Computed values

Zn3Cd5SeTe7 (space group Pmm2); Stillinger-Weber (force field); bulk modulus 49 GPa
monoclinic In2Ge2O7, Cr_Ge, 1 in 8; r2SCAN meta-GGA; substitution energy -0.65 eV
Ca2Pt3Cu (space group R-3m); optB88-vdW; density of states within about 0.4 eV of the Fermi level 0.479 states/eV per atom
Y3Rh2NiIn3 (space group P31m), Lu substituting for Y, 1 in 9; HSE12; density of states within about 0.4 eV of the Fermi level 0.461 states/eV per atom
ScTiCu4Al2 (space group P4/mmm), Si_Al (14-fold site), 1 in 8; r2SCAN meta-GGA; substitution energy 0.50 eV
Hf2CoGe2 (space group P4/mbm), (100) surface, 6.2 Å film; r2SCAN+rVV10; work function 4.06 eV
YNi2Zn4(0 0 1) slab (space group P42/mnm), 8.0 Å film; DFT-LDA; density of states within about 0.2 eV of the Fermi level 0.527 states/eV per atom
Sr2HfTe4(0 1 0) slab (space group Pbam), 13.1 Å film; GGA-PBEsol; ionization potential 4.47 eV
CaTi2WO8(1 0 0) slab (space group C2/m), 10.5 Å film; HSEsol+SOC; electron affinity 4.68 eV
Zr2TiIr2RhIn3 (space group Amm2); r2SCAN meta-GGA; density 10.78 g/cm³; mean distance to the nearest neighbour 2.736 Å; lattice constant a 3.207 Å; lattice constant b 13.13 Å; lattice constant c 7.771 Å; mean distance from Zr to its 13 nearest neighbours 3.040 Å
SnS2 (space group I41/amd), Fe_Sn, 1 in 8; DD-r2SCANH (remark: doubtful); theoretical widest gap near the Fermi level 1.593 eV [experimental value: undoped SnS2 (hexagonal, P-3m1): band gap = 2.3 eV]
CaAl2O4 (space group P21/m), C_O (site 3 of 4), 6.25% C; r2SCAN meta-GGA; theoretical gap between filled and empty levels 1.510 eV
Hf2Si (space group I4/mcm), Ba substituting for Hf, 1 in 16; r2SCAN meta-GGA; lattice constant a 6.618 Å; lattice constant c 5.223 Å; mean distance from the doped site to its 15 nearest neighbours 3.281 Å; change in volume per atom 3.224 %
MgC2 (space group P42/mnm); r2SCAN-L; theoretical widest gap near the Fermi level 2.824 eV; theoretical gap between filled and empty levels 2.824 eV
Na2Li2CaBi2(11-20) slab (space group R-3m), 7.4 Å film; HSE12; ionization potential 4.17 eV
ZrCu5 (space group P6/mmm), Ta_Zr, 1 in 6; optB88-vdW (remark: doubtful: it includes the strain energy of another functional's geometry); substitution energy 1.79 eV
RuPtAgAl (space group F-43m), Al_Ag×, 32-atom cell; r2SCAN meta-GGA; mean outward shift of the defect site's first shell of neighbours -0.109 Å; largest shift of a host atom 0.142 Å
In3Al2N5 (space group I-4m2), neutral Al vacancy, 50-atom cell, from the pure elements; GGA-PBEsol; formation energy 8.99 eV
Ag4AlGaB2S8 (space group C2); GGA-PBEsol (remark: doubtful: it relaxed to a cell whose proportions differ from the given one's by over 8%); volume 18.2 Å³/atom
CoPdNi2Te6 (space group R3), Cu_Ni (next to 1 Pd and 6 Te), 1 in 6; HSE06 hybrid DFT (remark: doubtful: it includes the strain energy of another functional's geometry); substitution energy 0.57 eV
NaLiBe2As2(11-20) slab (space group P-3m1), 7.6 Å film; HSE06 hybrid DFT; mean distance to the nearest neighbour 2.391 Å; distance between the film's outermost nuclei 5.805 Å; shortest distance between two atoms 2.174 Å
VZrCN (space group R-3m), (11-20) surface, 6.2 Å film; GGA-PBEsol; surface energy 2.64 J/m2
BaScP (space group P4/nmm), Sc_Ba×, 24-atom cell; r2SCAN meta-GGA; mean outward shift of the defect site's first shell of neighbours -0.135 Å; largest shift of a host atom 0.159 Å
ZnO(1 0 0) slab (space group Pbca), 8.2 Å film; optB86b-vdW; theoretical smallest direct gap 1.236 eV [experimental value: bulk ZnO (hexagonal, P63mc): band gap = 3.3 eV]